Calculated properties

When a ferroelectric o-phase (Pca21) Hf$_{0.5}$Zr$_{0.5}$O$_{2}$ (001) layer between two grounded Ta-terminated TaN (111) contacts (8 cation planes thick, ordered alloy, rock-salt TaN strained to fit the film, abrupt single-domain model, polarization counted from cubic fluorite, with 1/2 O removed for each outermost cation at its top interface, polarized away from the top interface, at the interface that the polarization points away from) is calculated with r2SCAN+rVV10 (remark: not checked against measurements; an electrode reconstructed), the interfacial Zr–Ta contact density (Zr in the film, Ta in the electrode) is 13.9 per nm², the minimum distance between Zr in the film and Ta in the electrode is 2.95 Å and the average Zr(film)–Ta(electrode) bond length is 3.41 Å.